{"compound": "TaPt8", "space_group": "I4/mmm, tetragonal", "system": "-0.8% uniaxial strain along [100]", "method": "EAM (force field)", "V/N [Å^3/atom]": 15}